We ran WC on the (100) face of InAl2As3 (indium aluminum arsenide) [Cmc2_1, No. 36] (12.3 Å film) (remark: doubtful: it includes the strain energy of another functional's geometry) and found that its surface energy is 0.7 J/m².
When GeBi2Se4 [R-3m, No. 166] is calculated with r2SCAN+rVV10, the electron effective mass is 0.17 electron masses.